C10H6Te2 (P-1) was studied in PET-OMat-S (machine-learned potential) (remark: doubtful: it includes the strain energy of another functional's geometry), where its formation energy equals 0.13 eV/atom.
Within PET-OMat-S (machine-learned potential), Zr3Ga3Al2 (No. 47) (biaxially strained by +0.75% in the (100) plane) is found to have an energy relative to the unstrained cell of 1.242 meV/atom and a mean in-plane stress, positive in tension of 1.376 GPa.
In2Ga4TeS3Se2 (No. 8) (+4.5% shear, axes [010] and [001]) was studied in LDA, where its theoretical band gap equals 1.03 eV.
Ag8Sn (No. 139) was studied in WC, where its theoretical band gap equals 0.00 eV.